First-principles data

DFT-PBEsol predicts that Ga<sub>4</sub>Al<sub>3</sub>NP<sub>6</sub> in R3m has a formation energy per atom of -0.43 eV per atom.

DFT-PBEsol gives TbFe4Au in F-43m a formation energy per atom of -0.07 eV per atom.

DFT-HSE06 predicts that Ti<sub>2</sub>TaNi in Ama2 (remark: doubtful: it includes the strain energy of another functional's geometry) has a formation energy per atom of -0.13 eV per atom.

SevenNet-l3i5 (machine-learned potential) predicts that AgBi2F8 in C2/m has a formation energy per atom of -2.10 eV per atom.

rev-vdW-DF2 gives B<sub>2</sub>ClBr<sub>5</sub> in Pm a formation energy per atom of -0.78 eV per atom.

DFT-PBEsol predicts that La<sub>2</sub>NiCu in Amm2 has a formation energy per atom of -0.20 eV per atom.

DFT-HSE06 gives Mn<sub>7</sub>Ru in Im-3m (remark: doubtful) a formation energy per atom of 0.23 eV per atom.

DFT-r2SCAN predicts that B<sub>6</sub>PBi<sub>3</sub>Sb<sub>2</sub> in P3m1 has a formation energy per atom of 0.53 eV per atom.

DFT-r2SCAN gives Fe<sub>5</sub>Mn<sub>6</sub>Ge in Immm a formation energy per atom of 0.06 eV per atom.

r2SCAN+D3(BJ) predicts that SiSeS in Pbcm (Pbcm configuration, 33% heteroatomic pairs) has a formation energy per atom of -0.65 eV per atom.

DFT-PBEsol predicts that Si<sub>3</sub>GeC<sub>4</sub> in Cm (Cm configuration, 42% heteroatomic pairs) has a formation energy per atom of -0.10 eV per atom.

DFT (LDA) predicts that hexagonal barium titanium selenide (remark: doubtful: it includes the strain energy of another functional's geometry) has a formation energy per atom of -1.52 eV per atom.

DFT (LDA) predicts that Ba<sub>2</sub>WAlO<sub>6</sub> in Fm-3m has a formation energy per atom of -3.06 eV per atom.

WC predicts that InNi5 in P-62m (remark: doubtful: it includes the strain energy of another functional's geometry) has a formation energy per atom of -0.02 eV per atom.

LAK predicts that Ta<sub>2</sub>SiGe<sub>3</sub> in C2 (remark: doubtful: it includes the strain energy of another functional's geometry) has a formation energy per atom of -0.09 eV per atom.

DFT-HSE06 predicts that PdAgSb<sub>4</sub> in P4/mmm (remark: doubtful: it includes the strain energy of another functional's geometry) has a formation energy per atom of -0.09 eV per atom.

DFT-PBEsol predicts that Mn<sub>4</sub>Hg<sub>2</sub>SeTe<sub>5</sub> in Cm has a formation energy per atom of 0.00 eV per atom.

vdW-DF-cx predicts that CrHfF<sub>6</sub> in R-3 (remark: doubtful: it includes the strain energy of another functional's geometry) has a formation energy per atom of -3.24 eV per atom.

DFT-HSE06 gives NbAu in P4/mmm a formation energy per atom of -0.10 eV per atom.

DFT-r2SCAN gives RbAg<sub>3</sub>I<sub>6</sub> in Cmmm a formation energy per atom of -0.62 eV per atom.

DFT-PBEsol predicts that Cd<sub>2</sub>SnGeP<sub>4</sub> in Ama2 has a formation energy per atom of -0.02 eV per atom.

DFT-r2SCAN gives Co<sub>2</sub>NiCu in P4mm a formation energy per atom of 0.04 eV per atom.

MS1 gives Ta<sub>4</sub>AlSn in I422 a formation energy per atom of 0.07 eV per atom.

DFT-PBEsol gives La<sub>2</sub>Y<sub>4</sub>Li<sub>5</sub>Cu in I4/mmm a formation energy per atom of 0.10 eV per atom.

optB88-vdW gives Ti<sub>4</sub>InSiN<sub>2</sub> in P-6m2 (remark: doubtful: it includes the strain energy of another functional's geometry) a formation energy per atom of -1.24 eV per atom.

PET-OMAD-S (machine-learned potential) predicts that Zr<sub>5</sub>Sn<sub>2</sub>C<sub>3</sub> in R-3m has a formation energy per atom of -0.92 eV per atom.

DFT-PBEsol gives V6NiSn in Pm-3 a formation energy per atom of -0.06 eV per atom.

DFT-HSE06 gives Cu2CdSiS4 in I-42m a formation energy per atom of -0.64 eV per atom.

DFT (LDA) gives TaI3Br in C2/m a formation energy per atom of -1.06 eV per atom.

DFT-PBEsol gives Hf8Co in I4/mmm a formation energy per atom of 0.06 eV per atom.

DFT-HSE06 predicts that Bi<sub>2</sub>GaSbTe<sub>6</sub> in Pm (remark: doubtful: it includes the strain energy of another functional's geometry) has a formation energy per atom of -0.20 eV per atom.

SevenNet-l3i5 (machine-learned potential) predicts that Ag4IrNiAl6 in P4mm has a formation energy per atom of -0.35 eV per atom.